Simulation summary

In4PAsSb2 (I-42m), neutral As interstitial, 32-atom cell, from the pure elements; BEEF-vdW (remark: doubtful: it includes the strain energy of another functional's geometry); formation energy 2.30 eV